DFT results

According to LAK on r²SCAN geometries, a Zn atom (bonded to 4 O; 3.22 Å from the defect) at an O vacancy holding one H (charge +1; as H on metal; the missing O was bonded to 3 In and 1 Ga; nearest metals In at 2.0 Å, In at 2.2 Å, In at 2.3 Å, Ga at 2.8 Å and Zn at 3.2 Å) in amorphous In-Ga-Zn-O (In:Ga:Zn = 3:1:2) (remark: such values missed their lab check; a learned potential made the glass) has a quadrupole coupling C_Q of ⁶⁷Zn of 13.0 MHz.
According to HSE06 on r²SCAN geometries, a Zn atom (bonded to 3 O; 3.74 Å from the defect) at interstitial H (charge +1; as a hydroxyl; nearest metals Ga at 2.4 Å, Zn at 2.6 Å, In at 2.6 Å, Ga at 2.7 Å and Zn at 2.9 Å) in amorphous In-Ga-Zn-O (In:Ga:Zn = 1:3:2) (remark: such values missed their lab check; a learned potential made the glass) has a quadrupole coupling C_Q of ⁶⁷Zn of 52.4 MHz.
At the r²SCAN with semicore states level, a Zn atom (bonded to 4 O at 1.89 to 2.10 Å) (the lower in coupling of 2 such) in a-GaZnO (Ga:Zn = 1:5) (defect-free, quenched sample 2) (remark: such values missed their lab check; a learned potential made the glass) shows a quadrupole coupling C_Q of ⁶⁷Zn of -20.3 MHz.
According to LAK on r²SCAN geometries, a Zn atom (bonded to 5 O; 2.88 Å from the defect) at an O vacancy holding one H (charge -1; as H on metal; the missing O was bonded to 2 Ga and 1 Zn; nearest metals Ga at 1.3 Å, Ga at 2.0 Å, Zn at 2.1 Å, Ga at 3.1 Å and Ga at 3.3 Å) in a-GaZnO (Ga:Zn = 2:1) (remark: such values missed their lab check; a learned potential made the glass; metals trap two of the electrons, and in HSE06 such forms are almost never as stable as charge +1) has a quadrupole coupling C_Q of ⁶⁷Zn of -15.6 MHz.
At the DFT (r2SCAN) level, a Zn atom (bonded to 4 O; 3.75 Å from the defect) at an O vacancy holding one H (charge +1; as H on metal; the missing O was bonded to 2 Ga and 2 Zn; nearest metals Ga at 1.9 Å, Zn at 2.1 Å, Zn at 2.5 Å, Ga at 3.0 Å and Zn at 3.1 Å) in amorphous In-Ga-Zn oxide (In:Ga:Zn = 1:3:6) (remark: such values missed their lab check; a learned potential made the glass) shows a quadrupole coupling C_Q of ⁶⁷Zn of 25.7 MHz and a field-gradient asymmetry η of 0.52.
According to HSE06 on r²SCAN geometries, a Zn atom (bonded to 4 O at 1.88 to 2.22 Å) in amorphous InGaZnO4 (cooled at 3 K/ps) (defect-free, quenched sample 2) (remark: such values missed their lab check; a learned potential made the glass) has a quadrupole coupling C_Q of ⁶⁷Zn of 33.5 MHz.
According to DFT (r2SCAN), a Zn atom (bonded to 5 O; 2.58 Å from the defect) at an O vacancy holding two H (charge +2; as one H on metal and a hydroxyl; the missing O was bonded to 3 In and 1 Ga; nearest metals Ga at 1.8 Å, In at 2.3 Å, In at 2.5 Å, In at 2.5 Å and Ga at 3.6 Å) in amorphous In-Ga-Zn-O (In:Ga:Zn = 2:1:2) (remark: such values missed their lab check; a learned potential made the glass; the sign means little, as η is near 1) has a quadrupole coupling C_Q of ⁶⁷Zn of -15.8 MHz and a field-gradient asymmetry η of 1.
At the LAK on r²SCAN geometries level, a Zn atom (bonded to 3 O; to 4 O without the defect; 2.46 Å from the defect) at an O vacancy (charge +2; the missing O was bonded to 1 In and 3 Zn; nearest metals In at 2.0 Å, Zn at 2.4 Å, Zn at 2.4 Å, Zn at 2.5 Å and Zn at 3.1 Å) in amorphous In-Ga-Zn oxide (In:Ga:Zn = 1:1:4) (remark: such values missed their lab check; a learned potential made the glass) shows a quadrupole coupling C_Q of ⁶⁷Zn of 53.0 MHz.
According to LAK on r²SCAN geometries, a Zn atom (bonded to 3 O; 2.64 Å from the defect) at interstitial H (charge -1; as a hydroxyl; nearest metals Zn at 2.3 Å, Zn at 2.6 Å, Zn at 2.6 Å, In at 2.7 Å and Ga at 3.0 Å) in amorphous In-Ga-Zn-O (In:Ga:Zn = 5:1:3) (remark: such values missed their lab check; a learned potential made the glass; it may ionize in a larger cell; metals trap two of the electrons, and in HSE06 such forms are almost never as stable as charge +1) has a quadrupole coupling C_Q of ⁶⁷Zn of -13.8 MHz.
At the r²SCAN with semicore states level, a Zn atom (bonded to 4 O at 1.91 to 2.04 Å) in amorphous In-Ga-Zn oxide (In:Ga:Zn = 1:1:2) (defect-free, quenched sample 3) (remark: such values missed their lab check; a learned potential made the glass) shows a quadrupole coupling C_Q of ⁶⁷Zn of 19.7 MHz.
According to LAK on r²SCAN geometries, a Zn atom (bonded to 4 O; 3.19 Å from the defect) at an O vacancy (charge +2; the missing O was bonded to 1 In and 2 Ga; nearest metals In at 2.1 Å, Ga at 2.6 Å, Ga at 2.7 Å, Zn at 3.2 Å and In at 3.3 Å) in amorphous In-Ga-Zn-O (In:Ga:Zn = 2:1:1) (remark: such values missed their lab check; a learned potential made the glass) has a quadrupole coupling C_Q of ⁶⁷Zn of 29.1 MHz.
At the DFT (r2SCAN) level, a Zn atom (neighbours O at 1.91, 1.94, 2.06 and 2.10 Å; nearest metal Zn at 2.77 Å; 3.77 Å from the defect) at interstitial H (charge +1; as a hydroxyl; nearest metals Ga at 2.5 Å, Ga at 2.5 Å, In at 2.6 Å, Ga at 2.9 Å and Ga at 3.3 Å) in amorphous In-Ga-Zn oxide (In:Ga:Zn = 1:2:1) (remark: such values missed their lab check; a learned potential made the glass) shows a quadrupole coupling C_Q of ⁶⁷Zn of -30.1 MHz and a field-gradient asymmetry η of 0.69.
According to r²SCAN with semicore states, a Zn atom (bonded to 4 O at 1.93 to 2.32 Å) in a-GaZnO (Ga:Zn = 5:1) (defect-free, quenched sample 1) (remark: such values missed their lab check; a learned potential made the glass) has a quadrupole coupling C_Q of ⁶⁷Zn of 29.5 MHz.
At the HSE06 on r²SCAN geometries level, a Zn atom (bonded to 4 O; 3.92 Å from the defect) at an O vacancy holding one H (charge +1; as H on metal; the missing O was bonded to 2 In and 1 Zn; nearest metals In at 2.0 Å, Zn at 2.1 Å, In at 2.2 Å, In at 3.1 Å and Zn at 3.7 Å) in a-InZnO (In:Zn = 1:1) (remark: such values missed their lab check; a learned potential made the glass) shows a quadrupole coupling C_Q of ⁶⁷Zn of 28.4 MHz.
At the HSE06 on r²SCAN geometries level, a Zn atom (bonded to 4 O; 2.77 Å from the defect) at interstitial H (charge -1; as a hydroxyl; nearest metals Zn at 2.3 Å, Zn at 2.4 Å, In at 2.7 Å, Zn at 2.7 Å and Zn at 2.8 Å) in a-InZnO (In:Zn = 1:3) (remark: such values missed their lab check; a learned potential made the glass; it may ionize in a larger cell; metals trap two of the electrons, and in HSE06 such forms are almost never as stable as charge +1) shows a quadrupole coupling C_Q of ⁶⁷Zn of 27.5 MHz.
According to DFT (r2SCAN), a Zn atom (bonded to 4 O at 1.95 to 2.04 Å) in a-InZnO (In:Zn = 2:1) (defect-free, quenched sample 1) (remark: such values missed their lab check; a learned potential made the glass; the sign means little, as η is near 1) has a quadrupole coupling C_Q of ⁶⁷Zn of -14.3 MHz and a field-gradient asymmetry η of 0.94.